DFT results

Mo5Si3 (110)/SiC2N4 (110) interface, coincidence cell 2 | r²SCAN+rVV10 | shortest distance across the interface: 1.98 Å